DFT results

With DFT-HSE06, we obtain for Sb substituting for N in 2H-aluminum nitride (charge +3, spin 3/2, about C3v symmetry, nucleus: N with 4 Al at 1.87 to 1.93 Å, 2.93 Å from the atom with the most spin, mean of 3 alike) (remark: the ground state is unsure) a ¹⁴N Fermi contact hyperfine constant of 6.45 MHz, a ¹⁴N anisotropic hyperfine constant b (A∥ = a + 2b) of 2.40 MHz, an e²Qq/h (¹⁴N) of -0.49 MHz, an EFG asymmetry parameter η of 0.75, an atomic spin population (Voronoi partitioning) of 0.138 electrons and an integrated s spin density inside the atomic PAW sphere of 0.008 electrons.